isolated Ni atom adsorbed on 1L-WSe2 at +3% biaxial strain by HSE06+D3(BJ)//r²SCAN+rVV10 (remark: the same calculation in r2SCAN+rVV10 missed its lab check on metal adatoms; the adatom is metastable, as it's lower once it enters or rearranges the surface) → ΔE_ads from the free atom (negative = exothermic) -2.049 eV
the reaction NiCp2(g) + SiH3CH3(g) → NiSi(s) + 5/3 CpH(g) + 2/3 CH2CHCCH(g) + 5/3 H2(g) by optB88-vdW//rev-vdW-DF2 (remark: this method missed its lab check, putting depositions too far uphill) → electronic energy change of the reaction, ΔE 0.34 eV, ΔrG at 200 °C, pi = 1 bar for every gas -1.07 eV, ΔrG at 300 °C, pi = 1 bar for every gas -1.33 eV, ΔrG at 400 °C, pi = 1 bar for every gas -1.59 eV
isolated GaN(100) slab of 8 cation planes built from the B1 (Fm-3m) phase, cell: 2×2, cell area: 36 Å², H2O uptake: 3 per face per cell by PBEsol on r²SCAN+rVV10 geometries (remark: the same calculation in r2SCAN+rVV10 missed its lab check; it may have no barrier to the lower form; only metastable) → surface energy (mean of both faces, relative to the crystal and free H2O at 0 K) -1.13 J m⁻², integral adsorption energy per H2O, starting from the uncovered film (negative for exothermic uptake) -1.613 eV
SiH2I2 on Si-terminated NiSi2(111) with 8.7 Cl atoms per nm² preadsorbed, slab area 1.15 × 10⁻¹⁴ cm² per cell by rev-vdW-DF2 (remark: this method missed its lab check on clean surfaces; the surface itself rearranges) → surface binding energy of the adsorbate, Eb (negative if bound) -0.36 eV, coverage-induced change in adsorption energy from the clean surface (positive if weaker) 0.18 eV
4H-SiC (P63mc), B on Si's site next to Ge on Si's site, 4H polytype, charge 0, spin 1/2, on the hexagonal site of Si and the hexagonal site of Si, about C1 symmetry, nucleus: Si with 4 C at 1.86 to 1.89 Å, 1.86 Å from the atom with the most spin, the lower in isotropic coupling's size of 2 such by DD-PBE0 on HSE06 geometries (remark: the isotropic part lacks core polarization) → ²⁹Si isotropic hyperfine coupling constant 22.9 MHz, anisotropic ²⁹Si hyperfine constant b (A∥ = a + 2b) 0.45 MHz
amorphous Ga2O3, O atom (bonded to 3 Ga; 3.66 Å from the defect) at an O vacancy holding two H (charge +2; as one H on metal and a hydroxyl; the missing O was bonded to 3 Ga; nearest metals Ga at 1.7 Å, Ga at 2.1 Å, Ga at 2.9 Å, Ga at 3.3 Å and Ga at 3.4 Å) by DFT (r2SCAN) (remark: such values missed their lab check; a learned potential made the glass) → ¹⁷O quadrupole coupling C_Q (eQV_zz/h) 7.09 MHz, EFG asymmetry parameter η 0.16
argutite (GeO2), Cr on the Ge site, charge -1, spin 3/2, about D2h symmetry, nucleus: Cr with 6 O at 1.94 to 1.97 Å, part of the defect and with the most spin by r²SCAN on HSE06 geometries (remark: transition-metal guests' couplings missed their lab check; the orbital term is left out, and may be large; in a test radical the isotropic part was over 25% off the all-electron value) → A_iso(⁵³Cr) 27.7 MHz, b(⁵³Cr) (hyperfine convention A∥ = a_iso + 2b) 0.85 MHz
amorphous Ga-Zn oxide (Ga:Zn = 5:1), O atom (bonded to 3 Ga; 2.60 Å from the defect) at interstitial H (charge -1; as a hydroxyl; nearest metals Ga at 2.4 Å, Ga at 2.5 Å, Ga at 2.8 Å, Ga at 3.0 Å and Ga at 3.2 Å) by HSE06 on r²SCAN geometries (remark: such values missed their lab check; a learned potential made the glass; metals trap two of the electrons; includes a lasting rearrangement of the glass) → ¹⁷O quadrupole coupling C_Q (eQV_zz/h) 4.97 MHz
gaseous GaF3(C2H4), name: (ethylene)trifluorogallium by binary-encounter-Bethe (BEB) theory on Hartree-Fock orbitals with an ωB97M-V threshold (remark: this method missed its lab check) → peak electron-impact TICS 9.56 Å²
I-doped cubic ZnS (F-43m) with 3.12% of the S sites substituted (8.0×10²⁰ cm⁻³), periodic charge-neutral doping, pristine r2SCAN lattice constants, SOC not included by LAK on r²SCAN geometries (remark: not checked against measurements) → rigid-band Fermi level above the CBM of the pristine host at the same electron density 0.923 eV, g(EF) of the undoped host in the rigid-band model at equal electron concentration 3.3e+21 per eV per cm³
the reaction NH3* + O* → NH2* + OH* on Rh(100) by r²SCAN+rVV10//rev-vdW-DF2 (remark: not checked against measurements) → ΔE_rxn (species adsorbed separately) -0.25 eV
W on Ga's site near the interface of amorphous Al2O3 on amorphous InGaZnO4, 0.6 Å into the amorphous InGaZnO4 from interface 2, at a site bonded to 5 O by HISS (remark: one site in one model; one charge is only metastable; the glass itself may hold the carrier; not converged with the cell's size; an unsure charge correction) → thermodynamic transition level ε(+2/0) relative to the valence band maximum of amorphous InGaZnO4 3.86 eV
dissociation of adsorbed (CH3)2NNH2 into adsorbed CH3N(CH2)NH2 and H on F-precovered Ru(0001) (11.8 F atoms per nm²), slab area 1.02 × 10⁻¹⁴ cm² per cell by r²SCAN+rVV10//rev-vdW-DF2 (remark: the same calculation in rev-vdW-DF2 missed its lab check on clean surfaces' barriers; the barrier may be too high, as the path starts above the reactants' lowest state; any barrier to entering the layer is left out) → saddle-point energy with respect to the gaseous reactant -1.61 eV
aqueous-phase scission of the silicon–oxygen bond in SiF3-OSi(OH)3 (a molecular model for SiO2) by the OH⁻ ion, associative pathway, 2 additional explicit waters, etchant concentration 1 mol/L by r²SCAN-D4/SMD//B3LYP-D4 (remark: this method missed its lab check) → G_rel of the reactant complex (RC) at 25 °C, with the infinitely separated reactants set to zero -37.0 kJ/mol, first transition-state free energy with respect to infinitely separated reactants (silicon–oxygen bond formation and hydrogen transfer, 25 °C) -25.9 kJ/mol, G_rel of the 1st intermediate (adduct, T = 25 °C, referenced to separated reactants) -97.5 kJ/mol, relative Gibbs energy of the adduct INT2 (25 °C, separated reactants as zero) -59.8 kJ/mol, Gibbs energy ΔG at 25 °C of the third TS referenced to the separated reactants (Si–O bond rupture accompanied by 2 hydrogen transfers) -33.1 kJ/mol, ΔG(separated reactants → product complex) at 25 °C -92.2 kJ/mol
m-HfO2, F on the O site next to Y on the Hf site, most stable configuration of each charge state by HSEsol (remark: not checked against measurements) → lowest eigenvalue of the elastic dipole tensor in charge state 0 (positive for lattice expansion) 5.3 eV, median of the three elastic dipole tensor eigenvalues for the defect with charge 0 (positive when the crystal tends to expand) 8.5 eV, largest principal value of the elastic dipole tensor in charge state 0 (positive for lattice expansion) 12.3 eV
the reaction Ir(CH2CHCHCH2)Cp(g) + CH3OH(g) → Ir(s) + 9/2 C2H2(g) + CO(g) + 3 H2(g) by CCSD(T) with measured sublimation enthalpies → change in enthalpy on reaction, ΔH, at 298 K 9.06 eV
a-Si3N4 (4.3 F nm⁻², 4.3 NH nm⁻²), etch step (*N)2(*NH)SiF + HF(g) + NH3(g) → (*N)(*NH)SiF2 + *NH + NH3(g) (HF breaking the Si-N back bond (to *N), with NH3 as the proton's relay), fourfold-coordinated Si, initially 1.59 Å from F and 1.69/1.80/1.84 Å from its N neighbors, 1.84 Å bond dissociates, 1.16 nm² simulation cell by r²SCAN+rVV10 (remark: its edge-sharing tetrahedra may be unusually reactive; one patch of a glass that a learned potential made; one site of one small amorphous model; the surface is metastable, as it has a lower form) → highest occupied orbital energy ε_HOMO of the slab relative to E_vac (post-step, any volatile product removed) -6.42 eV, vacuum-aligned lowest unoccupied level of the product slab, free of gaseous products -2.05 eV, Δμ⊥ per cell (outward positive, post-step minus pre-step surface, any gas product gone) -0.09 e Å
RuTi (Pm-3m), Mg migration by the vacancy mechanism, on Ti's site, paired with a vacancy of Ti by PBEsol on r²SCAN geometries (remark: not checked against measurements; an upper bound; activation energies built on it missed their lab check) → migration barrier in all three dimensions 2.64 eV, maximum saddle-point energy of the dopant-moving jumps, with the lowest dopant–vacancy pair as zero 2.13 eV
alpha-Al2O3 (R-3c), C on Al's site next to Y on Al's site, charge +2, spin 1/2, about C1 symmetry, nucleus: O with 2 Al at 1.76 to 1.81 Å and 1 Y at 2.02 Å, 2.39 Å from the atom with the most spin by DD-PBE0 on HSE06 geometries → isotropic hyperfine parameter a for ¹⁷O -13.2 MHz, A_dip(¹⁷O) (A∥ = A_iso + 2A_dip) -8.78 MHz, quadrupolar coupling constant χ of oxygen-17 -2.21 MHz, Voronoi spin population of the atom 0.048 electrons
MgO, Re on the Mg site, spin magnetic moments of 2 and 1 μB in charge states +1 and 0, respectively by DFT (r2SCAN) (remark: this method missed its lab check) → charge-state transition level (0/+1) referenced to the VBM 3.88 eV, charge-state transition level (0/+1) under the CBM 1.82 eV
reaction SiH3CH3* → CH3* + SiH3* on Si-terminated PtSi(011) (axes b < a < c) precovered with 4.4 PF3 per nm², slab area 1.58 × 10⁻¹⁴ cm² per cell by harmonic transition-state theory on optB88-vdW//rev-vdW-DF2 (remark: the same calculation in rev-vdW-DF2 missed its lab check on clean surfaces' barriers; the layer rearranges into a lower form than its reference; an adsorbed state may be short-lived; counts from the reactant's rearranged layer; the search may have missed a lower arrangement of the layer) → base-10 logarithm of the per-site reverse rate constant in s⁻¹ at 300 °C and unit coverages -7.8
ZrSiO4 (I41/amd, tetragonal), La on the Zr site next to the H interstitial, charge +1, spin 1/2, about C1 symmetry, nucleus: O with 1 Si at 1.60 Å, 1 Zr at 2.19 Å and 1 La at 2.40 Å, 2.6 Å from the atom with the most spin by r²SCAN on HSE06 geometries (remark: this charge is never the stable one; in a test radical the isotropic part was over 25% off the all-electron value) → isotropic hyperfine parameter a for ¹⁷O -4.94 MHz, A_dip(¹⁷O) (A∥ = A_iso + 2A_dip) -8.89 MHz
regular Si-Si bond with added OH near the interface of SiO2 on Si(001) (model 2), 1.9 angstroms inside the silicon from interface 1 by hybrid DFT (HSE06) (remark: one site in one model; a lower structure may be missing; not checked against measurements) → BE relative to a free OH radical (positive = bound), charge state +1 initial and final 5.67 eV, OH removal energy to a free OH radical with EF at the silicon valence-band maximum 4.33 eV, binding energy of OH relative to the free radical (positive = bound), Fermi energy at the Si gap centre 3.77 eV, passivation energy relative to a free OH radical (positive for binding), EF at the conduction-band edge of Si 3.21 eV
reaction Ta(CH3O)5(g) + SiH4(g) → Ta(CH3O)4(SiH3)(g) + CH3OH(g) by PW6B95-D3(BJ)//ωB97X-D3(BJ) (remark: not checked against measurements) → Δ‡H at 298 K (singlet PES, referenced to separated reactants) 124.2 kJ/mol
alpha-quartz SiO2 (P3221, trigonal), Ge on the Si site next to S on the O site, charge -1, spin 1/2, about C1 symmetry, nucleus: Ge with 3 O at 1.81 to 1.84 Å and 1 S at 2.39 Å, part of the defect and with the most spin by DD-PBE0 on HSE06 geometries (remark: a lower, rearranged state exists) → Voronoi spin population of the atom 0.412 electrons
gas-phase dissociative ionization e⁻ + Hf(NMe2)3(OH) → Hf(NMe2)2(OH) + NMe2⁺ (rearranged) + 2 e⁻ by r²SCAN-D4//ωB97X-D3(BJ) (remark: not checked against measurements) → thermochemical threshold Eth(0 K) 9.82 eV
InP(110) slab, initially bare, with O surface coverage of 4.1 atoms per square nanometre, periodic surface cell, 1.47 nm² in area by RPBE//r²SCAN+rVV10 (remark: a rebuilt layer, which a real surface needn't reach; r2SCAN+rVV10 missed its lab check on level shifts) → vacuum level offset between the modified and unmodified surfaces (modified minus unmodified), referenced to the bulk-like region of the slab -0.02 eV
CaO (Fm-3m, cubic), mode I cleavage on (110), cleaved between atomic layers 1.69 Å apart, each surface terminated by both Ca and O by r²SCAN+rVV10 on r²SCAN geometries (remark: not checked against measurements) → relaxed cleavage energy (sum over both faces, 1×1 cell) 3.72 J m⁻², rigid decohesion energy (sum over both surfaces, no relaxation) 4.07 J m⁻², maximum traction under rigid separation (estimated at the r2SCAN peak-traction opening) 23.3 GPa
free-standing (001) slab of monoclinic (P21/c) HfO2 with 6 cation layers, (2×1) slab cell, clean, 1 Ta-for-Hf and 1 N-for-O substitutions per 53 Å² surface unit cell, dopants in the subsurface cation layer (second from the surface) by one-shot HSE06 on r²SCAN+rVV10 orbitals and geometries (remark: not checked against measurements; the k-mesh can miss a band edge) → ionisation energy at the face closer to the dopants 7.95 eV, IP (far surface) 8.17 eV, dopant-side electron affinity 2.76 eV, electron affinity Eea of the film face away from the dopants 2.99 eV, theoretical bandgap (counting any surface states) 5.18 eV
ZrHfO4 (Pc, monoclinic), Y on the Hf site next to the H interstitial, spin-1/2 center of approximate C1 symmetry in the +1 charge state, polar o-phase, Hf and Zr ordered on alternate (001) planes by DD-PBE0 on HSE06 geometries → total spin population on the H atoms 0.00 electrons, total spin population on the Hf atoms -0.01 electrons, total spin population on the O atoms 1.04 electrons, total spin population on the Y atoms 0.00 electrons, total spin population on the Zr atoms -0.03 electrons
breaking of the silicon–silicon bond in SiH3-SiH3 (a molecular model of silicon) by the OH⁻ ion in water, associative pathway, 4 additional explicit waters, etchant concentration 1 mol/L by ωB97M-V/SMD//B3LYP-D4 (remark: this method missed its lab check; the change with temperature is unreliable) → free energy of activation ΔG_act (80 °C, max. rise from reactants or any prior minimum) 52.5 kJ/mol, common logarithm of the transition-state theory (TST) rate per bond per second in 1 molar etchant at 80 °C 5.1
GaAs, Sn on the Ga site next to the H interstitial, charge +1, spin 1/2, about C3v symmetry, nucleus: Ga with 4 As at 2.44 to 2.48 Å and 1 H at 2.74 Å, 4.1 Å from the atom with the most spin, mean of 3 alike by PBEsol on HSE06 geometries (remark: this charge is never the stable one; the isotropic part lacks core polarization) → ⁶⁹Ga isotropic hyperfine coupling 55.4 MHz, ⁶⁹Ga anisotropic hyperfine parameter b (A∥ = a + 2b) 2.01 MHz